Calculated properties

Task: estimate the r2SCAN+rVV10 result for the band of the Si-O stretch of OH bonded to Ga and Si (one mode per cell) at the reacting site after the step O-SiMe3* + GaMe3 → O-GaMe2* + SiMe4 (earlier: SiMe3(NMe2) binds at O-H and loses NMe2 as HNMe2) on α-cristobalite SiO2(101) surface with 4.9 single silanol groups per nm² (supercell cross-section 1.6 nm²) (remark: the product may have lower forms).
Answer: ⟨d⟩ of the stretching bonds 1.662 angstrom and k_∥ (Cartesian, interatomic, along the bond) 20.6 eV/Å²